Within r²SCAN+rVV10, a C atom (in a molecule with no bond to the surface; bonded to H and 2 C) of intact adsorbed hexafluoroacetylacetone (enol) on non-crystalline SiO2 carrying 4.1 Si-CH3 terminations per nm² of surface (coverage = 0.69/nm2) (remark: one small patch, and a learned potential made the glass; at best metastable, as a reacted form is lower) is found to have a d(C–H) of 1.08 Å, a minimum C–C bond length of 1.36 Å, an upper end of the C–C bond-length range of 1.43 Å and a height above the topmost non-hydrogen atom of the adsorbate-free surface of -0.5 Å.

A C atom (in CH3In; bonded to 3 H and In) of reacted InMe3 (split into CH3In (on Ru) and 2 × CH3 (on Ru)) on Ru(0001) slab with an ordered (2×2) overlayer of O adatoms in threefold hcp positions (¼ monolayer) (coverage = 0.99/nm2) was studied in r²SCAN+rVV10 (remark: other products may be lower), where its d(C–H) equals 1.09 Å, its d(C–In) equals 2.13 Å and its height above the topmost non-hydrogen atom of the adsorbate-free surface equals 3.2 Å.